formula; space group; theory; E_form [eV per atom]
Co5Ir; P-62m; DFT-r2SCAN; 0.0
LaOPb; P4/nmm; DFT-r2SCAN; -2.3
NiPt4Rh3; I4/mmm; DFT-r2SCAN; 0.0
MnRbSe2Tl; C2/m; r2SCAN+rVV10; -0.9
C16H12Cl2O2; P-1; r2SCAN+rVV10; -0.1
Co6Ti5Zr; Cmmm; DFT-r2SCAN; -0.4
HoMn6Sn6; P6/mmm; DFT-r2SCAN; -0.2
Br6Li2NaTi; P1; r2SCAN+U+rVV10; -1.6
Sc8CoPt2; C2/m; DFT-r2SCAN; -0.6
Ba6Er2Ga4O15; P2/c; DFT-r2SCAN; -2.9
Cu4In2ScTi; P4/mmm; DFT-r2SCAN; -0.3
CaNi2Si4Y; Amm2; DFT-r2SCAN; -0.7
Fe3MnRh4; P4/mmm; DFT-r2SCAN; -0.3
Cu3Y; Pmmn; DFT-r2SCAN; -0.2
Ag2LiSbSe4; I-4; r2SCAN+rVV10; -0.4
Ba2CrO6Y; Fm-3m; r2SCAN+U; -2.9